crystal, symmetry, case, theory, remark, result
hafnia (HfO₂), "Pca2₁, no. 29", ruthenium at an interstitial site, r2SCAN with HSE06 band edges, further charges may be stable, transition level ε(3+/2+) measured from the VBM 1.76 eV; transition level ε(3+/2+) measured down from the CBM 4.32 eV; transition level ε(2+/+) measured from the VBM 3.49 eV; transition level ε(2+/+) measured down from the CBM 2.59 eV
fergusonite LuNbO4, C2/c, Ni on Nb's site, r2SCAN with HSE06 band edges, further charges may be stable, transition level ε(3+/2+) measured from the VBM 0.10 eV